PET-MAD-S 1.6 (machine-learned potential) run on Al₃As₂GaP₂ (Pmm2, No. 25) finished: directionally averaged lattice thermal conductivity κ_L at 300 K = 37.51 W/m-K, Tr(κ_L)/3 at 300 K with zero isotopic mass variance = 37.91 W/m-K